Crystal & Symmetry & System & Functional & Formation energy [eV per atom] & measured \\
\hline
Sc2CCl2 & R-3m & - & rev-vdW-DF2 & -1.73 & - \\
orthorhombic BeSiAs2 & Pca2_1 & - & DFT-HSE06 & -0.29 & - \\
orthorhombic BeSi4O9 & Aem2 & - & DFT-r2SCAN & -2.98 & - \\
ScInSi2Se6 & R3 & - & r²SCAN+rVV10 & -0.91 & - \\
monoclinic BiAs3O6 & P2_1 & - & DFT-HSE06 & -1.17 & - \\
orthorhombic lithium iron chromium oxide Li4Fe3CrO8 & C222 & - & r²SCAN+U & -2.05 & - \\
rhombohedral Lu3As5O12 & R3 & - & DFT-r2SCAN & -2.30 & - \\
tetragonal magnesium nickel copper antimonide Mg9Ni4Cu5Sb9 & I-4m2 & - & r²SCAN+rVV10 & -0.39 & - \\
Ga2SeO6 & P42/mnm & - & DFT-r2SCAN & -1.37 & - \\
cubic beryllium oxide BeO & Pm-3n & - & DFT-r2SCAN & -2.86 & BeO (P63mc): formation enthalpy -611 kJ/mol (298 K) \\
Cs2AuTl2In4 & I4/mmm & - & r²SCAN+rVV10 & -0.23 & - \\
rhombohedral intermetallic Rb2BaAu4 & R-3m & - & DFT-r2SCAN & -0.52 & - \\
tetragonal ordered Ba0.5Sr0.5Te & P4/mmm & - & r²SCAN+rVV10 & -2.05 & - \\
monoclinic intermetallic VNi3 & P2_1/m & - & DFT-r2SCAN & -0.22 & - \\
rhombohedral Zn5Ge4Ta2O18 & R-3 & - & r²SCANh & -2.05 & - \\
monoclinic niobium manganese iron silicide Nb2Mn2FeSi & C2/m & - & DFT-r2SCAN & -0.35 & - \\
triclinic FeNi3Si2P10 & P-1 & - & DFT-r2SCAN & -0.34 & - \\
rhombohedral lanthanum neodymium sulfide LaNdS2 & R-3m & non-spin-polarized & DFT-r2SCAN & -2.37 & - \\
orthorhombic intermetallic Tm2ZrNi2 & Pnnm & - & DFT-r2SCAN & -0.35 & - \\
orthorhombic LaAsS & Pnma & - & DFT-r2SCAN & -1.91 & - \\
rhombohedral CuZn7Al7SnP8S8 & R3m & - & r²SCANh & -0.82 & - \\
tetragonal TlAgMgCdSe4 & P-42c & - & DFT-r2SCAN & -0.67 & - \\
tetragonal Li4Ca2Cu6As4S13 & I-42m & - & DFT-HSE06 & -0.77 & - \\
hexagonal molybdenum nickel phosphide MoNiP & P-62m & - & DFT-r2SCAN & -0.58 & - \\
tetragonal ordered BeGe0.5Si0.5As2 & I-4 & - & DFT-r2SCAN & -0.27 & - \\
AgSb16F47 & P1 & no spin & optB86b-vdW & -2.31 & - \\
Na4ZnTeO6 & C2/m & - & DFT-HSE06 & -1.52 & - \\
Co7Ge2 & P21/m & - & DFT-r2SCAN & 0.04 & - \\
Ru7RhGe12 & P21212 & - & DFT-r2SCAN & -0.32 & - \\
monoclinic erbium zinc silicide Er3Zn4Si4 & C2/m & - & DFT-PBEsol & -0.52 & - \\
trigonal intermetallic Sc2HfFe5Co & P-3m1 & - & DFT-r2SCAN & -0.24 & - \\
monoclinic thorium hafnium oxide ThHfO4 & C2/c & - & DFT-r2SCAN & -3.96 & - \\